{"formula": "Pb5Se4Te", "sg": "R3m", "xc": "BEEF-vdW", "V/N [Å3/atom]": 41.9}
{"formula": "Li2KI3", "sg": "P-4m2", "case": "pressurized to 4 GPa", "xc": "HSE06", "computed E_gap [eV]": 4.87}
{"formula": "In2AlNSb2", "sg": "P3m1", "case": "pressurized to 6 GPa", "xc": "HSE12s", "computed E_gap [eV]": 0.00}
{"formula": "Ti3TaAl4", "sg": "C2", "xc": "MACE-MPA-0 (machine-learned potential)", "remark": "without LO-TO splitting", "ω_max(Γ) [1/cm]": 324}
{"formula": "SrOsRuO6", "sg": "P312", "xc": "MACE-MPA-0 (machine-learned potential)", "V/N [Å3/atom]": 14.6}
{"formula": "MnAgZnIn", "sg": "P4mm", "xc": "PBEsol", "remark": "doubtful: it relaxed to a cell whose proportions differ from the given one's by over 8%", "lowest ω_opt(Γ) (< 0 if imaginary) [1/cm]": 77.73}
{"formula": "BaAg2S2", "sg": "P-3m1", "xc": "PBEsol", "remark": "without LO-TO splitting", "ω_max(Γ) [1/cm]": 258}
{"formula": "In2SbBi", "sg": "I-42d", "xc": "r2SCAN", "V/N [Å3/atom]": 36.8}
{"formula": "RbLaTl2I6", "sg": "R3", "xc": "SCAN", "remark": "doubtful: it includes the strain energy of another functional's geometry", "E_form [eV atom⁻¹]": -1.44}
{"formula": "NbRhSi", "sg": "F-43m", "xc": "PBEsol", "lowest ω_opt(Γ) (< 0 if imaginary) [1/cm]": 251.4, "n_e − n_o": 0.000}
{"formula": "InBiO2", "sg": "R-3m", "xc": "optB86b-vdW", "V/N [Å3/atom]": 17.0}
{"formula": "Y6Co4NiPd", "sg": "I4/mmm", "xc": "optB88-vdW", "total magnetic moment per atom [μB/atom]": 0.18}